crystal	system	theory	remark	result
amorphous SiO2 with 4.1 Si-CH3 per nm²	surface Si atom (bonded to 3 O, and to Cl of the adsorbate; 1.2 Å below the adsorbate-free surface's top heavy atom) beside reacted Cl2 (split into CH3Cl (with CH3 from the slab, with no bond to the surface) and Cl (on Si)), coverage 0.69 per nm²	r2SCAN on r2SCAN+rVV10 geometries	one small patch, and a learned potential made the glass; other products may be lower	Bader charge on Si in the ground state 3.16 e; final-state Bader charge of Si, including the core-hole charge 3.22 e
InGaZnO4 (amorphous, quench rate = 270 K/ps)	O atom (bonded to 2 Ga at 1.77 to 1.78 Å), defect-free quenched configuration #3	r²SCAN	such values missed their lab check; a learned potential made the glass	¹⁷O C_Q -6.83 MHz; EFG asymmetry parameter η 0.23